Calculated properties

Formula, Symmetry, Case, Method, Result
LiBe2O2, R-3m, -, r²SCAN+rVV10, calculated band gap 0.00 eV
lithium dihydrogen phosphate, "Fdd2, #43", -, PBEsol, net magnetic moment μ 0.00 μ_B/atom
intermetallic Li₆BaPd, "Immm, #71", -, r²SCAN, atomic volume 23.7 Å3/atom
ordered BSe₀.₅S₀.₅, "P6₃mc, #186", -, r²SCAN+rVV10, electron density-of-states effective mass 2.47 m₀; electron effective mass in the lightest direction 0.34 m₀; effective electron mass mn* in the direction of largest mass 1.08 m₀; interband spacing to the next-higher band at the electron band edge 0.38 eV; valence-band DOS effective mass 0.90 m₀; hole effective mass in the lightest direction 0.26 m₀
yttrium gold chloride (YAuCl₆), "C2, #5", -, r²SCAN+D4, net magnetic moment μ 0.00 μ_B/atom
CsGeSbCl₆, "R3, #146", -, r²SCAN+rVV10, formation energy -1.33 eV/atom
strontium mercury titanium oxide (SrHgTi₂O₆), "P4₂/nmc, #137", -, "an independent-particle absorption spectrum (r²SCAN, shifted to HSE06's gap)", Δn(589 nm) 0.053; index of refraction n for 589 nm light 2.55; calculated absorption onset relative to the band gap 0.15 eV
intermetallic CaCu₃Zn₂, "Cccm, #66", -, r²SCAN, atomic volume 15.6 Å3/atom
cesium zinc indium telluride (CsZn₂InTe₄), "Ama2, #40", -, r²SCAN, ρ_calc 4.99 g/cc; cohesive energy of the solid 2.58 eV/atom
double perovskite Ba2MgWO6, Fm-3m, -, r²SCAN, modulus of rigidity (G) 82.1 GPa; Young's modulus E 205 GPa
LiLuC, F-43m, start: r²SCAN, GW (G0W0 from r²SCAN), calculated band gap 1.41 eV
intermetallic ThIr₃Al₂, "P6/mmm, #191", -, PBE, net magnetic moment μ 0.00 μ_B/atom
Mg₅Sb₂Br₄, "C2, #5", -, HSE06, calculated minimum vertical gap between the valence and conduction bands 2.11 eV
Cd3Zn2(PO4)2, P21/c, -, r²SCAN+rVV10, calculated Kane parameter Ep for the transition across the lowest direct bandgap 0.22 eV
Ti2CO2, R-3m, -, vdW-DF3-opt2, formation energy -2.20 eV/atom
Zn2Pt3O8, P63mc, temperature: 300, Boltzmann equation in r²SCAN, "lattice thermal conductivity (κxx + κyy + κzz)/3 at 300 K (r2SCAN, BTE) 16.90 W m-1 K-1; lattice thermal conductivity along the least conductive direction at 300 K (r2SCAN) 6.73 W m-1 K-1; maximum-to-minimum directional phonon thermal conductivity ratio at 300 K from the r²SCAN functional 3.3; mean phonon Γ/ω (r2SCAN, 300 K) 0.9 %; ratio of coherence conductivity κc to total lattice thermal conductivity κL at 300 K (BTE with the r2SCAN functional) 2 %"